rhombohedral Sc₂Pd₃Sn₂ [R3m], (11-20) face, 4.5 Å thick film | DFT-PBEsol | electronic density of states near the Fermi level (within about 0.2 eV): 0.657 states/eV per atom
trigonal La₂PbI₂ [P-3m1], 2D form, number of layers: 2 | DFT (LDA) | ionization potential: 4.68 eV
tetragonal MgY₃Ir₂ [P4/mmm] | OFR2 | electronic density of states near the Fermi level (within about 0.2 eV): 0.575 states/eV per atom
orthorhombic Co₂PtNi₃ [Amm2], (010) face, 7.7 Å thick film | DFT-PBEsol | electronic density of states near the Fermi level (within about 0.2 eV): 1.367 states/eV per atom | spin polarisation near the Fermi level: -78.48 % | maximum atom-resolved spin moment: 2.005 Bohr magnetons